Computed values

[rev-vdW-DF2] TaSSe (#160), ultrathin sheet, 2-layer stack: average DOS within approximately ±0.2 eV of the Fermi level = 0.806 states/eV per atom
[LDA] V₂CS₂ (#164), neutral vacancy on the carbon sublattice (v_C), 35-atom simulation cell: average DOS within approximately ±0.4 eV of the Fermi level = 0.492 states/eV per atom
[r2SCAN] Ca₈BiSb₅ (#82), neutral native calcium interstitial (Caᵢ), 28-atom simulation cell: maximum displacement of a host atom from its unrelaxed position = 0.421 angstrom
[r2SCAN] ScVO₄ (scandium orthovanadate) (#13), (010) surface plane, 15.6 Å thick film: conduction band minimum below the vacuum level = 5.52 eV
[r2SCAN] SrPd₂Ge₂ (#139), tantalum-on-strontium substitution (Ta_Sr), on 1 of 5 sublattice sites: average DOS within approximately ±0.4 eV of the Fermi level = 0.504 states/eV per atom
[BLYP] SrHgO₂(11-20) (#166), 11.5 Å thick film (remark: doubtful: it includes the strain energy of another functional's geometry): E_surf = 0.43 J m⁻²
[r2SCAN] V3WCo4Ge4 (Pm): average DOS within approximately ±0.4 eV of the Fermi level = 0.770 states/eV per atom, mixing enthalpy with respect to Pnma VCoGe and Pnma WCoGe = -5.512 meV/atom
[HSE12s] Ca₅Cu₂In (#69): average DOS within approximately ±0.4 eV of the Fermi level = 0.528 states/eV per atom